co-substituted antipolar Pbca-Hf0.5Zr0.5O2 with V at a cation fraction of 6.25% and N at an anion fraction of 3.12%, 0 GPa, Hf15Zr15V2O62N2 quasirandom supercell, single configuration; r2SCAN+rVV10; average effective coordination number of V: 3.0; average length of bonds to V: 1.807 angstrom; average effective coordination number of Hf: 6.8; average length of bonds to Hf: 2.133 angstrom; average effective coordination number of Zr: 6.8; average length of bonds to Zr: 2.145 angstrom